SevenNet-0+D3(BJ) (machine-learned potential) run on YAl2N3 (space group Cmc2_1, no. 36), under uniaxial strain of +2% in the [010] direction finished: volume = 12 Å³/atom